Simulation summary

When TiCl4 adsorbed on a full inhibitor layer of acetic acid (bound by AcOH → C2H3O2* + ½ H2; 5.6 per nm²), less one molecule per cell, on bare TiN(100) surface (1.78 nm² supercell, gas pressure 10 Pa) is calculated with transition-state theory on rev-vdW-DF2//r²SCAN+rVV10 (remark: not checked against measurements; with estimated vibrations), the lg θeq for molecular adsorption at 250 °C, with no reactions considered is -1.4.
We ran transition-state theory on r²SCAN+rVV10 on RuO4 adsorbed on a full inhibitor layer of butyltrihydroxysilane (bound by Si(nBu)(OH)3 → SiC4H11O3* + H*; 2.8 per nm²) on methylated amorphous SiO2 (a model of SiOCH), with 2.8 Si-CH3 and 1.4 OH per nm² (1.45 nm² cell, gas at 10 Pa) (remark: not checked against measurements; one patch of a glass that a learned potential made; the slab may have a lower form; with estimated vibrations) and found that its lg θeq for molecular adsorption at 250 °C, with no reactions considered is -7.2.
When HfCl4 adsorbed on a full inhibitor layer of aniline (bound by aniline + OH* → C6H6N* + H2O; 4.5 per nm²), less one molecule per cell, on amorphous Al2O3 with 7.2×10¹⁴ OH/cm² (1.11 nm² supercell, gas pressure 10 Pa) is calculated with transition-state theory on r²SCAN+rVV10 (remark: not checked against measurements; one patch of a glass that a learned potential made; the slab has a lower form; with estimated vibrations), the lg θeq for molecular adsorption at 250 °C, with no reactions considered is -0.1.
When HfCl4 adsorbed on a full inhibitor layer of ethanol (bound by EtOH → C2H5O* + ½ H2; 4.7 per nm²) on bare (111) face of copper (1.48 nm² supercell, gas pressure 10 Pa) is calculated with transition-state theory on rev-vdW-DF2//r²SCAN+rVV10 (remark: not checked against measurements; with estimated vibrations), the lg θeq for molecular adsorption at 250 °C, with no reactions considered is -10.4.